Simulation summary

Q: What does r2SCAN give for Mg4Bi2N [I4/mmm]?
A: The energy of formation is -0.5 eV per atom.

Q: What does r2SCAN give for ordered Cd0.25Zn0.75Se0.5Te0.5 [R3m, no. 160]?
A: The energy of formation is -0.7 eV per atom.

Task: estimate the r2SCAN+D3(BJ) result for Ca2GeS4 [Fddd, no. 70].
Answer: energy of formation -1.6 eV per atom

Task: estimate the SevenNet-0 (machine-learned potential) result for Ag2Cu2Pd [Amm2].
Answer: energy of formation 0.0 eV per atom

Task: estimate the WC result for PtFe2B2 [P4/mbm, no. 127] (remark: doubtful: it includes the strain energy of another functional's geometry).
Answer: energy of formation -0.2 eV per atom

Q: What does mBEEF give for Mg3FeO4 [Pm-3m]?
A: The energy of formation is -2.5 eV per atom.

Task: estimate the HSE06 result for Zr6C2N3O [C2/m, no. 12].
Answer: energy of formation -1.8 eV per atom

Task: estimate the HSE06 result for Ga2Ca3P4 [C2/c, no. 15].
Answer: energy of formation -1.0 eV per atom